magnesium-doped wurtzite ZnO (16.7% of cation sites), (0001) thin film, -1% epitaxial strain, one Zn$_{40}$Mg$_8$O$_{48}$ SQS supercell, lowest unconstrained path found for ferroelectric switching of 48 f.u. | r²SCAN+rVV10 (remark: not checked against measurements) | energy barrier to polarisation reversal, ΔE$_b$ 67.7 meV per formula unit
yttrium-doped wurtzite Al$_{0.67}$Sc$_{0.33}$N (2.08% of cation sites), cell relaxed to zero stress, single Al$_{31}$Sc$_{16}$YN$_{48}$ SQS, all units switched together via the layered hexagonal phase | r²SCAN+rVV10 (remark: not checked against measurements) | energy barrier to polarisation reversal, ΔE$_b$ 84.9 meV per formula unit | end-point energy difference of the switching path (final minus initial) at fixed dopant arrangement 4.1 meV per formula unit
the aqueous cleavage of the Si-O bond of Si(CH3)2(OSi(CH3)3)-OSi(CH3)3 by acid hydrolysis with H3O⁺, 3 further explicit waters, etchant at 1 mol/L, direct path with no adduct | PBE0-D3(BJ)/SMD//B3LYP-D4 (remark: this method missed its lab check; probably too high, as the hydronium must stay beside the bond) | relative Gibbs energy of the pre-reactive complex (25 °C, separated reactants as zero) 19.5 kJ/mol | Gibbs energy ΔG of the post-reactive complex relative to the reactants at infinite separation (25 °C) 30.9 kJ/mol
4H-SiC, C-H pair (C$_\text{i}$–H$_\text{i}$), 4H polytype, charge +1, Cs symmetry, local vibrational mode: the 2nd highest of 6, mainly a stretch of C-C | HSE06 at r²SCAN's lattice | harmonic vibrational wavenumber 1589 cm-1
V_O in a-In-Zn-O (In:Zn = 1:2), 156-atom cell, configuration 2 | DD-PBE0 (remark: a learned potential made the glass; not checked against measurements; corrected for the glass's own relaxation) | thermodynamic (+2/0) level measured downwards from the conduction band minimum, with the site optimized separately for each charge state -0.07 eV
Pd$_3$As in I-4, No. 82, r2SCAN lattice parameters and atomic positions | r2SCAN meta-GGA | ballistic-limit conductance per cross-sectional area, current crossing the (001) plane 0.393 ×10¹⁵ S/m² | ballistic-limit conductance per cross-sectional area, current crossing the (100) plane 0.249 ×10¹⁵ S/m² | ballistic-limit conductance per cross-sectional area, current crossing the (110) plane 0.253 ×10¹⁵ S/m² | ballistic-limit conductance per cross-sectional area, current crossing the (101) plane 0.373 ×10¹⁵ S/m² | ballistic-limit conductance per cross-sectional area, current crossing the (111) plane 0.360 ×10¹⁵ S/m²
hydroxylated (111) facet of bixbyite-structured In$_2$O$_3$ with 3.4 bridged OH groups/nm², band of the bend of OH bonded to Hf and In (the higher in wavenumber of 2 such; one mode per cell) at the reacting site after the step O-H* + HfCl4 → O-HfCl3* + HCl, 1.8 nm² per periodic cell | rev-vdW-DF2 (remark: such values missed their lab check in r2SCAN+rVV10; noisy force constants; the product may have lower forms) | ω$_{harm}$ 820 cm-1
Li-Ta co-doped wurtzite AlN with 8.33% Li and 8.33% Ta on the cation sites, zero stress, one Al$_{40}$Li$_4$Ta$_4$N$_{48}$ special quasirandom structure (SQS) | HSE06 hybrid DFT (remark: the same calculation in r2SCAN+rVV10 missed its lab check) | k$_t$^2 14.6 %